Simulation summary

cubic In$_2$O$_3$, vacancy-H pair (V$_{\mathrm{In}}$–H$_{\mathrm{i}}$), charge -1, spin 1/2, on the In site with 6 O at a mean 2.19 Å, about C1 symmetry, nucleus: In with 6 O at 2.06 to 2.29 Å, 2.29 Å from the atom with the most spin by DD-PBE0 on HSE06 geometries (remark: this charge is never the stable one; the sign means little, as η is near 1) => ¹¹⁵In nuclear quadrupole coupling constant 198 MHz
InGaZnO4 (P2/m), Sn on In's site next to a vacancy of In, Ga and Zn ordered in rows, charge -1, spin 1/2, on the In site with 6 O at a mean 2.19 Å and the In site with 6 O at a mean 2.19 Å, about C1 symmetry, nucleus: In with 6 O at 2.09 to 2.26 Å, 2.23 Å from the atom with the most spin by DD-PBE0 on HSE06 geometries => ¹¹⁵In nuclear quadrupole coupling constant 159 MHz, net spin within the atom's Voronoi cell -0.005 electrons